First-principles data

Nb2Mn intermetallic [P-3m1], (0001) facet, 14.2 Å film | LDA (remark: doubtful) | DOS within ~0.2 eV of E_F: 0.942 states/eV per atom
RhPd, (110) film, about 8 Å thick ({100} on the underlying cubic axes), with Pt for the outermost Pd | PBE | DOS within ~0.2 eV of E_F: 1.957 states/eV per atom
NbMo intermetallic [Cmmm], (100) facet, 4.8 Å film | PBE | DOS within ~0.2 eV of E_F: 1.493 states/eV per atom
iron(II) sulfide(001) [Pnma], 5.6 Å film | WC (remark: doubtful) | DOS within ~0.2 eV of E_F: 0.537 states/eV per atom
titanium platinum silicide (TiPtSi2) [Pmn21] | PBE | DOS within ~0.2 eV of E_F: 0.351 states/eV per atom
omega-titanium | PBEsol | DOS within ~0.2 eV of E_F: 0.960 states/eV per atom
Fe2P-type Pt2Ge(10-10), 5.9 Å film | PBE | DOS within ~0.2 eV of E_F: 0.485 states/eV per atom
CoPtGeSi [Pmc21], (010) surface, 12.1 Å film | r2SCAN | DOS within ~0.2 eV of E_F: 0.323 states/eV per atom